Simulation summary

formula  symmetry  system  method  remark  result
rhenium  P6_3/mmc  freestanding (10-10) thin film (t = 0.48 nm), 4 atomic layers, both faces Re-terminated and cut 0.80 Å above the next layer, 300 K, current along [0001]  PBEsol on rescaled r²SCAN geometries  not checked against measurements  conductance per unit width in the ballistic limit (Fermi energy shifted by -0.2 eV) 8.39 G₀/nm; conductance per unit width in the ballistic limit (Fermi energy shifted by -0.1 eV) 7.74 G₀/nm; conductance per unit width in the ballistic limit (Fermi energy shifted by +0.1 eV) 7.36 G₀/nm; conductance per unit width in the ballistic limit (Fermi energy shifted by +0.2 eV) 8.13 G₀/nm
iridium monosilicide  Pnma  freestanding (101) thin film (t = 1.66 nm), 24 atomic layers, both faces Ir-terminated and cut 0.21 Å above the next Si layer, 300 K, current along [010]  r2SCAN  not checked against measurements; magnetic here, unlike the bulk, perhaps spuriously; functionals differ widely on its moments  ballistic conductance divided by width (G_b/W) 13.3 G₀/nm; area-specific ballistic conductance G_bal/A 0.618 ×10¹⁵ S/m²; ballistic conductance per area normalized to the bulk value 0.908; ratio of electrical conductivity to that of the bulk for a common constant relaxation time 0.741; majority-spin fraction of the ballistic conductance 54 %
titanium disilicide  Cmcm  freestanding (001) thin film (t = 1.07 nm), 6 atomic layers, 300 K, current along [1-10]  RPBE on rescaled r²SCAN geometries  not checked against measurements  ballistic conductance divided by width (G_b/W) 4.07 G₀/nm; area-specific ballistic conductance G_bal/A 0.292 ×10¹⁵ S/m²; ballistic conductance per area normalized to the bulk value 1.23; ratio of electrical conductivity to that of the bulk for a common constant relaxation time 1.41
dimolybdenum nitride  I4_1/amd  freestanding (100) thin film (t = 0.21 nm), 1 atomic layer, 300 K, current along [001]  r2SCAN  not checked against measurements; magnetic here, unlike the bulk, perhaps spuriously  conductance per unit width in the ballistic limit (Fermi energy shifted by -0.2 eV) 2.83 G₀/nm; conductance per unit width in the ballistic limit (Fermi energy shifted by -0.1 eV) 3.16 G₀/nm; conductance per unit width in the ballistic limit (Fermi energy shifted by +0.1 eV) 1.91 G₀/nm; conductance per unit width in the ballistic limit (Fermi energy shifted by +0.2 eV) 1.01 G₀/nm
osmium monosilicide  Pm-3m  freestanding (110) thin film (t = 0.83 nm), 4 atomic layers, 300 K, current along [001]  PBEsol + non-self-consistent spin-orbit coupling on rescaled r²SCAN geometries  not checked against measurements  ballistic conductance divided by width (G_b/W) 8.63 G₀/nm; area-specific ballistic conductance G_bal/A 0.805 ×10¹⁵ S/m²; ballistic conductance per area normalized to the bulk value 2.27; ratio of electrical conductivity to that of the bulk for a common constant relaxation time 1.48
tungsten disilicide  I4/mmm  freestanding (110) thin film (t = 1.14 nm), 5 atomic layers, with 5.6 Cl atoms/nm² adsorbed in an ordered layer on the top face, 300 K, current along [1-10]  PBEsol + non-self-consistent spin-orbit coupling on rescaled r²SCAN geometries  not checked against measurements  conductance per unit width in the ballistic limit (Fermi energy shifted by -0.2 eV) 5.47 G₀/nm; conductance per unit width in the ballistic limit (Fermi energy shifted by -0.1 eV) 5.73 G₀/nm; conductance per unit width in the ballistic limit (Fermi energy shifted by +0.1 eV) 5.44 G₀/nm; conductance per unit width in the ballistic limit (Fermi energy shifted by +0.2 eV) 5.76 G₀/nm
copper dialuminide  I4/mcm  freestanding (101) thin film (t = 0.75 nm), 12 atomic layers, both faces Al-terminated and cut 0.34 Å above the next Cu layer, with 4.3 Cl atoms/nm² adsorbed in an ordered layer on the top face, 300 K, current along [1-1-1]  r2SCAN  not checked against measurements  ballistic conductance divided by width (G_b/W) 5.48 G₀/nm; area-specific ballistic conductance G_bal/A 0.567 ×10¹⁵ S/m²; ballistic conductance per area normalized to the bulk value 0.593; ratio of electrical conductivity to that of the bulk for a common constant relaxation time 0.287; ballistic conductance relative to the clean film along the same crystal direction 0.879
molybdenum disilicide  I4/mmm  freestanding (110) thin film (t = 2.94 nm), 13 atomic layers, with 5.6 O atoms/nm² adsorbed in an ordered layer on the top face, 300 K, current along [1-10]  PBEsol on rescaled r²SCAN geometries  not checked against measurements  ballistic conductance divided by width (G_b/W) 7.75 G₀/nm; area-specific ballistic conductance G_bal/A 0.204 ×10¹⁵ S/m²; ballistic conductance per area normalized to the bulk value 1.68; ratio of electrical conductivity to that of the bulk for a common constant relaxation time 1.11; ballistic conductance relative to the clean film along the same crystal direction 0.837
Pt2Si  I4/mmm  free-standing 2.96 nm thick (101) film, 27 atomic layers, both faces Pt-terminated and cut 0.82 Å above the next Si layer, 300 K, current along [010]  PBEsol + non-self-consistent spin-orbit coupling on rescaled r²SCAN geometries  not checked against measurements  conductance per unit width in the ballistic limit (Fermi energy shifted by -0.2 eV) 14.9 G₀/nm; conductance per unit width in the ballistic limit (Fermi energy shifted by -0.1 eV) 14.6 G₀/nm; conductance per unit width in the ballistic limit (Fermi energy shifted by +0.1 eV) 14.9 G₀/nm; conductance per unit width in the ballistic limit (Fermi energy shifted by +0.2 eV) 15.3 G₀/nm
TaN  Fm-3m  free-standing 0.88 nm thick (100) film, 4 atomic layers, 300 K, current along [001]  r2SCAN  not checked against measurements  ballistic conductance divided by width (G_b/W) 14.4 G₀/nm; area-specific ballistic conductance G_bal/A 1.27 ×10¹⁵ S/m²; ballistic conductance per area normalized to the bulk value 0.856; ratio of electrical conductivity to that of the bulk for a common constant relaxation time 0.804
Al3Ti  I4/mmm  free-standing 2.88 nm thick (101) film, D022 structure, 33 atomic layers, both faces Al-terminated and cut 0.87 Å above the next Al layer, 300 K, current along [010]  r2SCAN  not checked against measurements  conductance per unit width in the ballistic limit (Fermi energy shifted by -0.2 eV) 19.7 G₀/nm; conductance per unit width in the ballistic limit (Fermi energy shifted by -0.1 eV) 18.3 G₀/nm; conductance per unit width in the ballistic limit (Fermi energy shifted by +0.1 eV) 15.0 G₀/nm; conductance per unit width in the ballistic limit (Fermi energy shifted by +0.2 eV) 13.0 G₀/nm
molybdenum  Im-3m  freestanding (111) thin film (t = 1.18 nm), 13 atomic layers, with 5.8 Cl atoms/nm² adsorbed in an ordered layer on the top face, 300 K, current along [10-1]  r2SCAN  not checked against measurements  conductance per unit width in the ballistic limit (Fermi energy shifted by -0.2 eV) 6.53 G₀/nm; conductance per unit width in the ballistic limit (Fermi energy shifted by -0.1 eV) 6.09 G₀/nm; conductance per unit width in the ballistic limit (Fermi energy shifted by +0.1 eV) 6.65 G₀/nm; conductance per unit width in the ballistic limit (Fermi energy shifted by +0.2 eV) 5.16 G₀/nm
scandium trialuminide  Pm-3m  freestanding (110) thin film (t = 1.3 nm), 9 atomic layers, both faces Al-terminated, with 4.2 O atoms/nm² adsorbed in an ordered layer on the top face, 300 K, current along [001]  r2SCAN  not checked against measurements  conductance per unit width in the ballistic limit (Fermi energy shifted by -0.2 eV) 8.39 G₀/nm; conductance per unit width in the ballistic limit (Fermi energy shifted by -0.1 eV) 8.47 G₀/nm; conductance per unit width in the ballistic limit (Fermi energy shifted by +0.1 eV) 6.76 G₀/nm; conductance per unit width in the ballistic limit (Fermi energy shifted by +0.2 eV) 6.50 G₀/nm
rhodium silicide  Pnma  freestanding (010) thin film (t = 0.77 nm), 5 atomic layers, 300 K, current along [100]  PBEsol on rescaled r²SCAN geometries  not checked against measurements; functionals differ widely on its moments  ballistic conductance divided by width (G_b/W) 3.21 G₀/nm; area-specific ballistic conductance G_bal/A 0.324 ×10¹⁵ S/m²; ballistic conductance per area normalized to the bulk value 2.71; ratio of electrical conductivity to that of the bulk for a common constant relaxation time 3.66
ditantalum silicide  I4/mcm  freestanding (110) thin film (t = 1.16 nm), 11 atomic layers, both faces Ta-terminated and cut 0.75 Å above the next Si layer, 300 K, current along [1-1-1]  RPBE on rescaled r²SCAN geometries  not checked against measurements  ballistic conductance divided by width (G_b/W) 8.67 G₀/nm; area-specific ballistic conductance G_bal/A 0.572 ×10¹⁵ S/m²; ballistic conductance per area normalized to the bulk value 1.29; ratio of electrical conductivity to that of the bulk for a common constant relaxation time 1.10
titanium nitride  Fm-3m  freestanding (100) thin film (t = 1.06 nm), 5 atomic layers, with 5.6 F atoms/nm² adsorbed in an ordered layer on the top face, 300 K, current along [001]  PBEsol on rescaled r²SCAN geometries  not checked against measurements  ballistic conductance divided by width (G_b/W) 13.8 G₀/nm; area-specific ballistic conductance G_bal/A 1.02 ×10¹⁵ S/m²; ballistic conductance per area normalized to the bulk value 0.897; ratio of electrical conductivity to that of the bulk for a common constant relaxation time 0.780; ballistic conductance relative to the clean film along the same crystal direction 0.851
RuSi  Pm-3m  free-standing 2.27 nm thick (110) film, 11 atomic layers, 300 K, current along [1-10]  PBEsol + non-self-consistent spin-orbit coupling on rescaled r²SCAN geometries  not checked against measurements  conductance per unit width in the ballistic limit (Fermi energy shifted by -0.2 eV) 13.1 G₀/nm; conductance per unit width in the ballistic limit (Fermi energy shifted by -0.1 eV) 11.9 G₀/nm; conductance per unit width in the ballistic limit (Fermi energy shifted by +0.1 eV) 11.2 G₀/nm; conductance per unit width in the ballistic limit (Fermi energy shifted by +0.2 eV) 10.8 G₀/nm
PdSi  Pnma  free-standing 1.38 nm thick (010) film, 8 atomic layers, 300 K, current along [001]  RPBE on rescaled r²SCAN geometries  not checked against measurements  conductance per unit width in the ballistic limit (Fermi energy shifted by -0.2 eV) 4.90 G₀/nm; conductance per unit width in the ballistic limit (Fermi energy shifted by -0.1 eV) 5.32 G₀/nm; conductance per unit width in the ballistic limit (Fermi energy shifted by +0.1 eV) 6.12 G₀/nm; conductance per unit width in the ballistic limit (Fermi energy shifted by +0.2 eV) 6.88 G₀/nm
TaC  Fm-3m  free-standing 1.11 nm thick (110) film, 7 atomic layers, 300 K, current along [1-10]  PBEsol + non-self-consistent spin-orbit coupling on rescaled r²SCAN geometries  not checked against measurements  conductance per unit width in the ballistic limit (Fermi energy shifted by -0.2 eV) 8.19 G₀/nm; conductance per unit width in the ballistic limit (Fermi energy shifted by -0.1 eV) 7.21 G₀/nm; conductance per unit width in the ballistic limit (Fermi energy shifted by +0.1 eV) 8.16 G₀/nm; conductance per unit width in the ballistic limit (Fermi energy shifted by +0.2 eV) 8.22 G₀/nm
Al2Sc  Fd-3m  free-standing 0.62 nm thick (110) film, 5 atomic layers, both faces Al-terminated, 300 K, current along [1-10]  RPBE on rescaled r²SCAN geometries  not checked against measurements; functionals differ widely on its moments  conductance per unit width in the ballistic limit (Fermi energy shifted by -0.2 eV) 4.50 G₀/nm; conductance per unit width in the ballistic limit (Fermi energy shifted by -0.1 eV) 5.16 G₀/nm; conductance per unit width in the ballistic limit (Fermi energy shifted by +0.1 eV) 3.53 G₀/nm; conductance per unit width in the ballistic limit (Fermi energy shifted by +0.2 eV) 3.35 G₀/nm
ditantalum nitride  P-3m1  freestanding (01-11) thin film (t = 0.7 nm), 9 atomic layers, both faces Ta-terminated and cut 0.18 Å above the next N layer, 300 K, current along [11-2-3]  PBEsol on rescaled r²SCAN geometries  not checked against measurements  ballistic conductance divided by width (G_b/W) 4.14 G₀/nm; area-specific ballistic conductance G_bal/A 0.459 ×10¹⁵ S/m²; ballistic conductance per area normalized to the bulk value 0.538; ratio of electrical conductivity to that of the bulk for a common constant relaxation time 0.340
zirconium trialuminide  I4/mmm  freestanding (001) thin film (t = 3.66 nm), D023 structure, 25 atomic layers, both faces Al-terminated and cut 2.14 Å above the next Al/Zr layer, 300 K, current along [110]  r2SCAN  not checked against measurements  conductance per unit width in the ballistic limit (Fermi energy shifted by -0.2 eV) 19.0 G₀/nm; conductance per unit width in the ballistic limit (Fermi energy shifted by -0.1 eV) 19.6 G₀/nm; conductance per unit width in the ballistic limit (Fermi energy shifted by +0.1 eV) 21.1 G₀/nm; conductance per unit width in the ballistic limit (Fermi energy shifted by +0.2 eV) 22.3 G₀/nm
platinum  Fm-3m  freestanding (111) thin film (t = 1.13 nm), 5 atomic layers, with 7.5 O atoms/nm² adsorbed in an ordered layer on the top face, 300 K, current along [1-21]  r²SCAN on rescaled PBEsol geometries  not checked against measurements  ballistic conductance divided by width (G_b/W) 16.8 G₀/nm; area-specific ballistic conductance G_bal/A 1.14 ×10¹⁵ S/m²; ballistic conductance per area normalized to the bulk value 0.554; ratio of electrical conductivity to that of the bulk for a common constant relaxation time 0.359; ballistic conductance relative to the clean film along the same crystal direction 0.646
IrAl  Pm-3m  freestanding (110) thin film (t = 5.08 nm), 24 atomic layers, 300 K, current along [1-10]  PBEsol + non-self-consistent spin-orbit coupling on rescaled r²SCAN geometries  not checked against measurements  ballistic conductance divided by width (G_b/W) 16.6 G₀/nm; area-specific ballistic conductance G_bal/A 0.253 ×10¹⁵ S/m²; ballistic conductance per area normalized to the bulk value 0.825; ratio of electrical conductivity to that of the bulk for a common constant relaxation time 0.655